orthorhombic CrAlCa$_2$O$_5$ (Ima2); r2SCAN+U; mean Bader atomic volume of calcium 11.5 Å³; mean Bader atomic volume of aluminum 3.6 Å³; mean Bader atomic volume of chromium 7.4 Å³; mean Bader atomic volume of oxygen 14.4 Å³
TlCsI4 (P21/c); r2SCAN+rVV10; mean Bader atomic volume of cesium 42.8 Å³; mean Bader atomic volume of thallium 26.8 Å³; mean Bader atomic volume of iodine 50.9 Å³
HfCoCu (Cmcm); DFT-r2SCAN; mean Bader atomic volume of hafnium 13.8 Å³; mean Bader atomic volume of cobalt 15.3 Å³; mean Bader atomic volume of copper 13.3 Å³
Ca3Ga3N5 (P-1); DFT-r2SCAN; mean Bader atomic volume of calcium 12.8 Å³; mean Bader atomic volume of gallium 9.8 Å³; mean Bader atomic volume of nitrogen 16.8 Å³
shirokshinite (K$_{0.5}$Na$_{0.5}$MgSi$_2$O$_5$F); DFT-r2SCAN; mean Bader atomic volume of potassium 20.8 Å³; mean Bader atomic volume of sodium 6.9 Å³; mean Bader atomic volume of magnesium 4.4 Å³; mean Bader atomic volume of silicon 2.8 Å³; mean Bader atomic volume of oxygen 16.2 Å³; mean Bader atomic volume of fluorine 15.5 Å³
C17H12ClNO (P-1); r2SCAN+rVV10; mean Bader atomic volume of carbon 10.4 Å³; mean Bader atomic volume of hydrogen 6.2 Å³; mean Bader atomic volume of oxygen 16.2 Å³; mean Bader atomic volume of nitrogen 14.2 Å³; mean Bader atomic volume of chlorine 30.4 Å³
cubic ordered ZnTe$_{0.25}$Se$_{0.75}$ (P$\bar{4}$3m); r2SCAN+rVV10; mean Bader atomic volume of zinc 15.1 Å³; mean Bader atomic volume of tellurium 37.2 Å³; mean Bader atomic volume of selenium 31.0 Å³
orthorhombic EuSbO$_2$I (Cmcm); DFT-r2SCAN; mean Bader atomic volume of europium 19.8 Å³; mean Bader atomic volume of antimony 19.5 Å³; mean Bader atomic volume of oxygen 14.1 Å³; mean Bader atomic volume of iodine 41.9 Å³
rhombohedral calcium uranate; DFT-r2SCAN; mean Bader atomic volume of calcium 11.4 Å³; mean Bader atomic volume of uranium 13.6 Å³; mean Bader atomic volume of oxygen 12.8 Å³
monoclinic PdRhBa$_2$ (P2$_1$/m); DFT-r2SCAN; mean Bader atomic volume of barium 30.2 Å³; mean Bader atomic volume of rhodium 32.1 Å³; mean Bader atomic volume of palladium 30.6 Å³
tetragonal Eu$_2$P$_3$N$_7$ (P$\bar{4}$2$_1$m); DFT-r2SCAN; mean Bader atomic volume of europium 15.3 Å³; mean Bader atomic volume of phosphorus 3.5 Å³; mean Bader atomic volume of nitrogen 14.4 Å³
C18H28CoN14O2S2 (P-1); r2SCAN+rVV10; mean Bader atomic volume of cobalt 9.1 Å³; mean Bader atomic volume of carbon 8.8 Å³; mean Bader atomic volume of oxygen 21.6 Å³; mean Bader atomic volume of nitrogen 13.1 Å³; mean Bader atomic volume of hydrogen 5.7 Å³; mean Bader atomic volume of sulfur 33.0 Å³